Computed values

hydroxylated (101) face of α-cristobalite SiO2 with 4.9 OH nm⁻² present as single silanols, band of the bend of OH bonded to Si (mixed with the Si-O stretch of OH bonded to Si; motion of the slab's own bonds; one mode per cell) at the reacting site before the step O-H* + Hf(OEt)4 → O-Hf(OEt)3* + EtOH, cell area 1.6 nm²
functional: rev-vdW-DF2
remark: such values missed their lab check in r2SCAN+rVV10
harmonic wavenumber: 976 cm-1

hydroxylated α-Al2O3(0001), with 15.3 bridging OH per nm², band of the bend of CH bonded to two C (mixed with the bend of CH bonded to two C and Hf; the 7th highest in wavenumber of 7 such; one mode per cell) at the reacting site after the step O-H* + Hf(MeCp)2Me(OMe) → O-Hf(MeCp)2(OMe)* + CH4, 1.4 nm² cell
functional: rev-vdW-DF2
remark: such values missed their lab check in r2SCAN+rVV10; the product may have lower forms
harmonic wavenumber: 736 cm-1

β-Si3N4(0001) surface terminated with 6.0 NH2 and 6.0 NH per nm², band of the N-H stretch of weakly hydrogen-bonded NH bonded to two Si (2 modes per cell) at the reacting site after the step N-H* + N-Hf(NH2)3* → (N)2Hf(NH2)2* + NH3 (earlier: HfCl4 binds at N-H and loses Cl as HCl, then NH3 replaces the grafted group's Cl with NH2, releasing HCl (three times)), cell area 1.5 nm²
functional: rev-vdW-DF2
remark: such values missed their lab check in r2SCAN+rVV10; the product may have lower forms
harmonic wavenumber (intensity-weighted mean): 3316 cm-1

clean Ru(0001), band of the antisymmetric C-H stretch of CH3 bonded to Si (3 modes per cell) at the reacting site after the step SiMe3* → SiMe2* + Me* (earlier: SiMe3(NMe2) dissociates at its bond to NMe2), cell area 1.0 nm²
functional: rev-vdW-DF2
remark: such values missed their lab check in r2SCAN+rVV10; the product may have lower forms
harmonic wavenumber (intensity-weighted mean): 3006 cm-1